Simulation summary

We ran r2SCAN+rVV10 on the band of the antisymmetric N-H stretch of NH2 bonded to Si (one mode per cell) at the reacting site before the step N-MoF5* + NH3 → N-MoF4(NH2)* + HF (earlier: MoF6 binds at N-H and loses F as HF; one surface proton had also moved) on β-Si3N4(0001) with 6.0 NH2 and 6.0 NH per nm² (1.5 nm² cell) (remark: such values missed their lab check in r2SCAN+rVV10) and found that its ω_harm is 3591 cm^-1, its anharmonicity-corrected wavenumber (Morse model) is 3433 cm^-1 and its harmonic wavenumber after deuteration (H → D) is 2646 cm^-1.
We ran PBE0-D3(BJ)//ωB97X-D3(BJ) on the gas-phase dissociation AlCl(NiPr2) → AlCl + NiPr2 (remark: not checked against measurements) and found that its BDE(0 K) is 1.87 eV.
When wurtzite-type ZnO with magnesium on 50% of the cation sites, segregated to every second (0001) plane (stress-free, Zn24Mg24O48 cell, uniform polarization reversal through the layered hexagonal structure) is calculated with HSE06 on r2SCAN+rVV10 geometries, the computed band gap (at the transition state) is 3.49 eV.
We ran HSE06-D3//r2SCAN+rVV10 on trisilylamine adsorbed on bare monoclinic ZrO2(-111) (coverage 0.75 per nm², intact) (remark: not checked against measurements; at best metastable, as a reacted form is lower in r2SCAN+rVV10) and found that its adsorption energy, negative when adsorption is favourable is -2.00 eV.
When an O atom (neighbours Zn at 1.97 Å (which has 4 O), Ga at 1.99 Å (3 O), In at 2.11 Å (6 O), In at 2.43 Å (6 O); 3.01 Å from the defect) at an O vacancy (charge +1; the missing O was bonded to 3 Ga; nearest metals Ga at 1.7 Å, Ga at 2.7 Å, Ga at 3.2 Å, Zn at 3.3 Å and Zn at 3.4 Å) in amorphous phase of In-Ga-Zn-O with 1:2:1 cation stoichiometry is calculated with LAK on r2SCAN geometries (remark: not checked against measurements; a learned potential made the glass; this form is never the stable one in HSE06), the ¹⁷O isotropic hfcc is -92.0 MHz, the smallest-magnitude ¹⁷O A-tensor principal component is -83.0 MHz, the ¹⁷O hyperfine tensor eigenvalue of second-largest magnitude is -83.0 MHz and the ¹⁷O hyperfine principal value (largest in magnitude) is -109 MHz.
We ran rev-vdW-DF2 on CH₃CHC adsorption on Ru/Si-terminated CsCl-type RuSi(110) and found that its Bader charge on the adsorbate (net) is -1.02 e, its work function shift on adsorption at 1 adsorbate per 0.97 nm² is -0.36 eV and its highest unscaled harmonic adsorbate frequency ω_max is 3017 cm^-1.
We ran r²SCAN on an O atom (bonded to 1 In, 1 Ga and 1 Zn at 1.86 to 2.06 Å) in amorphous InGaZnO4 (cooled at 270 K/ps) (defect-free, quenched sample 7) (remark: such values missed their lab check; a learned potential made the glass) and found that its electric quadrupole coupling constant C_Q of the O-17 nucleus is 3.44 MHz and its electric field gradient asymmetry parameter is 0.04.
When the second intermediate in the aqueous cleavage of the Si-N bond of Si(NH2)2-NH in the ring Si(NH2)2NH(SiH2NH) (a cluster model of silicon nitride) by acid hydrolysis with H3O⁺ (3 further explicit waters, etchant at 1 mol/L, associative path; at this point: adduct) is calculated with ωB97M-V/SMD//B3LYP-D4, the Wiberg bond order between the central Si and the leaving N is 0.59, the IAO-derived charge of the silicon center is 1.72 e, the q_IAO(leaving N) is -1.18 e and the Si-O WBO (newly formed bond) is 0.63.
When interstitial Cl in h-BN (P63/mmc) (with the pure elements as reservoirs) is calculated with HSE (remark: a lower state may be missing; not checked against measurements), the ΔH_f (E_F = E_VBM + E_g/2) is 2.99 eV, the equilibrium charge state for a mid-gap Fermi level is -1 e, the formation energy E_f of the defect with charge +1 for a Fermi level at the top of the valence band is 2.65 eV, the formation energy E_f of the defect with charge 0 for a Fermi level at the top of the valence band is 3.93 eV and the formation energy E_f of the defect with charge -1 for a Fermi level at the top of the valence band is 5.75 eV.
When the surface step CH₂C(O)CHC(C)O* + O* → CH₂C(O)CC(C)O* + OH* on the (321) face of molybdenum is calculated with harmonic transition-state theory on rev-vdW-DF2 (remark: this method missed its lab check on barriers), the log10 k_fwd (s⁻¹ per site, unit coverages) at 200 °C is -3.1, the log10 k_fwd (s⁻¹ per site, unit coverages) at 300 °C is -0.2, the log10 k_fwd (s⁻¹ per site, unit coverages) at 400 °C is 1.8 and the log₁₀(k_−1/s⁻¹), reverse step, per site with θ = 1 for each reacting adsorbate, T = 300 °C is 5.6.
When a-Al₂O₃/a-In₃GaZn₂O₈ interface with a nearby oxygen vacancy (2.6 Å into the amorphous In3GaZn2O8 from interface 1, total charge 0, reaction: the O vacancy + H2 → 2 H on its cations) is calculated with HISS (remark: one path at one site in one model; not checked against measurements), the barrier height for the reverse reaction is 1.18 eV.
We ran r2SCAN+SOC on ZrP (Fm-3m) (remark: not checked against measurements) and found that its areal ballistic conductance for transport normal to the (001) plane is 0.697 ×10¹⁵ S/m², its areal ballistic conductance for transport normal to the (110) plane is 0.793 ×10¹⁵ S/m², its areal ballistic conductance for transport normal to the (111) plane is 0.835 ×10¹⁵ S/m² and its direction-averaged specific Sharvin conductance is 0.788 ×10¹⁵ S/m².
We ran PBEsol on r2SCAN geometries on an extra Si atom in amorphous WN (relaxed from the largest voids, mean over sites) (remark: the same calculation in r2SCAN missed its lab check; a learned potential made the glass; single hops understate the barrier to diffusion) and found that its lowest single-hop migration barrier is 1.67 eV and its saddle-point solution energy of the lowest-barrier hop vs. bulk Si is 1.26 eV.
When gaseous SF3Cl (name: chlorotrifluorosulfur) is calculated with ωB97X-D3(BJ), the widest angle at sulfur between two S–F bonds is 173 degrees.
When Mg on Ga's site in zinc-blende GaAs (F-43m) (charge -1, no free-carrier scattering, 1e20 defects/cm³) is calculated with r2SCAN + T-matrix and Boltzmann transport (remark: this method missed its lab check on dopants that give free carriers; the defect's scattering is probably a little low), the average inverse relaxation time for phonon-defect scattering at 0.5 THz (force-constant change ΔK only) is 0.019 ns⁻¹, the average inverse relaxation time for phonon-defect scattering at 1 THz (force-constant change ΔK only) is 0.40 ns⁻¹, the average inverse relaxation time for phonon-defect scattering at 1.5 THz (force-constant change ΔK only) is 4.7 ns⁻¹, the average inverse relaxation time for phonon-defect scattering at 2 THz (force-constant change ΔK only) is 49 ns⁻¹, the average inverse relaxation time for phonon-defect scattering at 3 THz (force-constant change ΔK only) is 27 ns⁻¹ and the average inverse relaxation time for phonon-defect scattering at 4 THz (force-constant change ΔK only) is 1.8 ns⁻¹.
We ran transition-state theory on r2SCAN+rVV10 on the reaction O-H* + Hf(NMe2)4 → O-Hf(NMe2)3* + HNMe2 (Hf(NMe2)4 = tetrakis(dimethylamido)hafnium) on hydroxylated w-ZnO(0001) with 5.6 bridging OH nm⁻² (1.08 nm² cell, gas at 10 Pa) (remark: not checked against measurements; the polar slab has an unscreened field) and found that its E_a,des of the gaseous product at 250 °C (Arrhenius) is 0.73 eV, its log10 of the pre-exponential of the product desorption step in s⁻¹ at 250 °C is 18.4 and its base-10 logarithm of the product desorption rate constant in s⁻¹ at 250 °C is 11.3.
We ran RPBE on an O vacancy near the interface of amorphous HfO2 on amorphous InGa3Zn2O8 (2.5 Å into the amorphous InGa3Zn2O8 from interface 1, total charge 0, reaction: the O vacancy + H2 → 2 H on its cations) (remark: one path at one site in one model; not checked against measurements) and found that its E_IS − E(site⁰) − E(H₂, gas) is 0.89 eV, its energy of the transition state with respect to the neutral site plus free H₂ is 2.43 eV and its energy change from the isolated neutral site and gaseous H₂ to the final state is 1.23 eV.
When adsorbed SiClI₂ on Sc–Si-terminated ScSi(010) (lattice constants ordered c < a < b) is calculated with rev-vdW-DF2 (remark: the program warned about an electronic state), the nearest-neighbour Si_ads–Sc_surf distance is 2.72 Å, the nearest-neighbour I_ads–Sc_surf distance is 2.92 Å, the Cl–Si bond length in the adsorbate is 2.13 Å and the maximum Si-I bond length within the adsorbate is 2.83 Å.
We ran r2SCAN ΔSCF on r2SCAN+rVV10 geometries on a surface Si atom (bonded to 3 Si and 4 Ti, and to C of the adsorbate; 0.2 Å above the adsorbate-free surface's top heavy atom) beside intact adsorbed acetylacetone (enol) on bare C54-TiSi2(001) (coverage 0.64 per nm²) (remark: its lab check passed, but had no case like this; the thin slab distorts; the surface is metastable, as it has a lower form) and found that its silicon 2p3/2 electron binding energy below the Fermi level after calibration against a single experimental peak is 99.40 eV, its Si 2p3/2 core-level shift with respect to the substrate line is 0.43 eV, its Si 2p3/2 core-level shift excluding final-state screening, relative to the same line of the substrate is 0.40 eV and its core-hole screening contribution to the Si 2p3/2 BE shift relative to the substrate signal is 0.03 eV.
When polar orthorhombic (Pca21) ZrO₂ with Y on 6.25% of the cation sites and compensating vacancies on 1.56% of the O sites ((001) film at -1% biaxial strain, one quasi-random Zr30Y2O63 cell, single domain, axis 1 the long one and 3 along the polarization as counted from fluorite) is calculated with DFT-LDA (remark: not checked against measurements), the stiffness tensor element c11 is 407 GPa, the stiffness tensor element c22 is 387 GPa, the stiffness tensor element c33 is 390 GPa, the stiffness tensor element c23 is 142 GPa, the stiffness tensor element c13 is 143 GPa and the stiffness tensor element c12 is 187 GPa.
When the reaction AlCH3(g) → AlCH3* (adsorption of a growth species) on GaN(0001) with adsorbed H (H on three top atoms in four, 1.05 nm² cell) is calculated with RPBE//r2SCAN+rVV10 (remark: not checked against measurements), the adsorbate binding energy E_b (negative if bound) is -2.19 eV.
When gaseous InH(NMe3) (name: hydrido(trimethylamine)indium) is calculated with B2GP-PLYP-D3(BJ)//ωB97X-D3(BJ) (remark: not checked against measurements; the ion is at best metastable; a dipole-bound anion wouldn't show in this basis), the AEA to a weakly bound anionic complex of fragments is -0.21 eV.
When a Zn atom (bonded to 5 O; 3.93 Å from the defect) at interstitial H (charge -1; as H on metal; nearest metals In at 1.9 Å, In at 2.1 Å, In at 3.6 Å, In at 3.7 Å and In at 3.8 Å) in amorphous In-Zn oxide (In:Zn = 2:1) is calculated with r²SCAN (remark: such values missed their lab check; a learned potential made the glass; usually not the lowest form at this charge; the sign means little, as η is near 1), the ⁶⁷Zn quadrupole coupling C_Q (eQV_zz/h) is -10.4 MHz and the electric field gradient asymmetry parameter is 0.96.
We ran r2SCAN on r2SCAN+rVV10 geometries on a C atom (in C6H15NSi; bonded to H, N and 2 C; one of 2 alike) of reacted SiH3(NiPr2) (split into C6H15NSi (on Co) and 2 × H (on Co)) on adsorbate-free Co(0001) (coverage 1.19 per nm²) (remark: other products may be lower) and found that its ground-state Bader charge of C is 0.39 e and its range of initial-state C 1s core-level shifts among like atoms (max − min) is 0.07 eV.
We ran harmonic transition-state theory on rev-vdW-DF2 on cleavage of hydrogen from surface-bound CH₃CH₂CHC, with CH₃CHCHC and H both staying adsorbed, on RuAl(100) terminated by aluminum (remark: this method missed its lab check on barriers) and found that its log10 of the forward rate coefficient in s⁻¹ at 200 °C is 2.9, its log10 of the forward rate coefficient in s⁻¹ at 300 °C is 4.6, its log10 of the forward rate coefficient in s⁻¹ at 400 °C is 5.8 and its log₁₀(k_−1/s⁻¹), reverse step, per site with θ = 1 for each reacting adsorbate, T = 300 °C is 3.4.
When Al on Si's site at the coherent twin boundary on (111) in SiC (F-43m) (a rotation twin, charge -1) is calculated with PBEsol on r2SCAN geometries (remark: not checked against measurements), the dopant segregation energy at the site closest to the fault plane, taken from the side of the polar fault with the lower dopant energy, negative values meaning segregation is favored is -0.013 eV.
We ran PBEsol ΔSCF on r2SCAN+rVV10 geometries on a surface Si atom (bonded to 4 Ni and Si, and to Si of the adsorbate; 0.1 Å above the adsorbate-free surface's top heavy atom) beside intact adsorbed SiH2Cl2 on NiSi(010) (clean surface, Pnma indexing, b = shortest axis) (coverage 0.89 per nm²) (remark: its lab check passed, but had no case like this; the thin slab distorts; the surface is metastable, as it has a lower form; at best metastable, as a reacted form is lower) and found that its silicon 2p3/2 electron binding energy below the Fermi level after calibration against a single experimental peak is 99.40 eV and its Si 2p3/2 core-level shift with respect to the substrate line is -0.37 eV.
We ran CCSD(T)//ωB97X-D3(BJ) on the reaction IrO₂F(g) → IrO₂(g) + F(g) (remark: not checked against measurements; some of this molecule's thresholds have a large triples correction) and found that its BDE(0 K) is 4.07 eV.
We ran r2SCAN + transition-state theory with a kT/h prefactor on a-Al₂O₃/a-InGa₃Zn₂O₈ interface with a nearby oxygen vacancy (0.8 Å into the amorphous InGa3Zn2O8 from interface 2, total charge +1, reaction: H in the O vacancy → the vacancy + H on a nearby anion) (remark: one path at one site in one model; not checked against measurements) and found that its log10(k_f/s⁻¹) with zero-point energy correction at 125 °C is -10.2, its log10(k_f/s⁻¹) with zero-point energy correction at 400 °C is -0.5, its log10 k_−1 (k_−1 in s⁻¹, reverse step, ZPE-corrected) at 125 °C is 4.5 and its log10 k_−1 (k_−1 in s⁻¹, reverse step, ZPE-corrected) at 400 °C is 8.2.
When the elementary step Al(CH₃)₃Cl* + * → Al(CH₃)₃* + Cl* on Ru(0001) is calculated with RPBE//rev-vdW-DF2 (remark: a bond is so stretched that an adsorbate may be little more than its pieces; the barrier may be far too high, as the path may not begin at the reactant's lowest pose; further bonds break past the saddle), the transition-state energy relative to the adsorbed reactant is 1.17 eV.
When the reaction N(CH3)2* → CH3NCH2* + H* on Mo/N-terminated β-Mo2N(001) is calculated with optB88-vdW//rev-vdW-DF2 (remark: not checked against measurements), the surface reaction energy ΔE, each adsorbate in its own cell is -0.51 eV.
We ran transition-state theory on rev-vdW-DF2//r2SCAN+rVV10 (no better than guessing on published processes) on the initial uptake of MoO2Cl2 after the inhibitor butanethiol (100 Pa; a full layer wherever it stays) on amorphous WO3 with 4.1 OH per nm² (a model of tungsten's native oxide) versus amorphous HfO2 with 6.7 OH per nm² (precursor at 10 Pa) (remark: this method missed its lab check on sticking probabilities; first steps on ideal surfaces, not a film's selectivity; one patch of a glass that a learned potential made; the limits are for a further step that takes 1 s or no time; this approach missed its lab check on selectivity; uptake on oxidised W is rough) and found that its lower-bound estimate of the decadic logarithm of the uptake-rate ratio of oxidised W to HfO₂ at 250 °C is -2.9 and its upper limit of log10 of the uptake rate on oxidized W over that on HfO₂ at 250 °C is 3.2.